Computed values

[PET-OMAD-S (machine-learned potential)] Pb4SSe2Te (space group Imma), Imma chemical order, 62% hetero-pairs: polycrystalline shear wave velocity = 1.655 km s⁻¹, ΘD (elastic) = 178.7 K
[DFT-PBEsol] AuHg2InS4 (space group Pmn2_1): lowest Γ-point phonon frequency excluding acoustic modes (imaginary reported as negative) = 18.69 cm⁻¹